Computed values

wet-chemical Ge-H bond oxidation by aqueous H2O2 in a Ge(GeH3)(SiH3)2-H cluster representing SiGe, 3 extra explicit waters, c(etchant) = 1 mol/L, oxidation in one step / ωB97M-V/C-PCM//B3LYP-D4 (remark: this method missed its lab check; probably too high, as this functional overestimates saddles with a long O-O bond) / transition-state Gibbs free energy relative to separated reactants, Ge-O and H-O formation, Ge-H and O-O cleavage and H transfer at 25 °C: 169.7 kJ mol⁻¹
zinc-blende ZnS, Nb(Zn) / r2SCAN with HSE06 band edges (remark: a further charge may be stable) / highest stable charge state: 3 e / lowest charge state that is stable: 0.00 e
aqueous conversion of [Ce(C2H4NO2)2(OH)(H2O)3] (dodecahedral, doublet, ligand bound by 2 amine N and 2 carboxyl O) to [Ce(C2H4NO2)2(OH)(H2O)3] (pentagonal bipyramidal, doublet, ligand bound by 1 amine N and 2 carboxyl O), ligand, in any protonation state: glycinate / LC-ωPBE-D3(BJ)/SMD//B3LYP-D4 with no outer waters (remark: not checked against measurements) / standard ΔG at 25 °C: -0.1 kJ mol⁻¹
W(110), with half a layer of O in threefold hollows (2×1), surface W atom (bonded to O and 10 W, and to In of the adsorbate; 1.2 Å below the adsorbate-free surface's top heavy atom; one of 2 alike) beside the adsorbed product of the step InMe3 → InMe2* + Me*, coverage 0.88 per nm² / RPBE ΔSCF on r2SCAN+rVV10 geometries (remark: its lab check passed, but had no case like this; the product may have lower forms) / binding energy of the W 4f7/2 photoemission line (zero at the Fermi level, calibrated using one measured line): 31.42 eV / W 4f7/2 core-level shift with respect to the substrate line: 0.02 eV
aqueous cleavage of the Si-O bond of Si(OH)3-OPO(OH)2 (a cluster model of phosphosilicate glass) by two HF, with 3 extra water molecules treated explicitly, 1 mol L⁻¹ preassembled etchant, via an associative pathway / ωB97M-V/SMD//B3LYP-D4 (remark: this method missed its lab check) / electronic energy of the reactant complex relative to the isolated reactants: -67.8 kJ mol⁻¹ / electronic energy of the first transition structure (Si–F formation accompanied by H transfer) measured from the reactants at infinite separation: -44.0 kJ mol⁻¹ / electronic energy change on forming the intermediate adduct from the isolated reactants: -95.7 kJ mol⁻¹ / electronic energy of TS2 (Si-O bond cleavage) relative to the separated reactants: -73.7 kJ mol⁻¹ / electronic energy of the post-reactive complex measured from the reactants at infinite separation: -96.8 kJ mol⁻¹
gas-phase protolysis Pt(CH3)(cod)Cl + HCl → Pt(cod)Cl2 + CH4, cod: 1,5-cyclooctadiene / ωB97M-V//ωB97X-D3(BJ) (remark: this method missed its lab check on activation energies) / enthalpy barrier at 298 K with respect to the free reactants on the singlet potential energy surface: 83.6 kJ mol⁻¹
monoclinic hafnium(IV) oxide, C(O)–La(Hf) center, on O bonded to 4 Hf at 2.20 Å on average, magnetization 0 μB per cell at charge -1 and 1 μB per cell at charge -2, not the lowest-energy form at charge -2 / DD-r2SCAN / (1-/2-) CTL above the VBM: 4.25 eV / (1-/2-) CTL below the CBM: 2.33 eV
gallium substituting for silicon near the interface of amorphous SiO2 on amorphous InGaZnO4, distance to interface 2 = 5.7 Å, in a-SiO2, O coordination number 4 / TASK (remark: one site in one model; involves a charge at which the stack's own anions bond to each other; the same calculation in HSE06 missed its lab check) / +1/-1 trap level above the valence band edge of amorphous InGaZnO4: 0.10 eV
(0001) face of 4H-SiC with each surface silicon capped by a single OH group, band of the O-H stretch of hydrogen-bonded OH bonded to Hf and Si (one mode per cell) at the reacting site after the step O-H* + HfCl4 → O-HfCl3* + HCl, 1.0 nm² surface cell / r2SCAN+rVV10 (remark: an idealized termination; the product may have lower forms) / vibrational frequency in the harmonic approximation: 3510 cm-1 / harmonic wavenumber after deuteration (H → D): 2555 cm-1
Mn diffusion along the Σ7 (21-30)[0001] symmetric tilt grain boundary in hcp Ru / r2SCAN (remark: this method missed its lab check; may depend on the cell's width) / Mn interstitial/interstitialcy migration energy, [4-510] direction: 3.38 eV
product complex (PC) for WH(O)2Cl + H2 → WH2(O)2 + HCl (protolysis, gas phase), spin-zero state / ωB97X-D3(BJ) / H-Cl bond distance (bond that forms during the reaction): 1.29 angstrom / H-Cl MBO (bond formed on reaction): 0.94
VN (vanadium(III) nitride) (P-6m2), Os(V) / optB86b-vdW on r2SCAN geometries (remark: not checked against measurements) / dissolution energy of Os with elemental bulk Os and V as reference states: 3.72 eV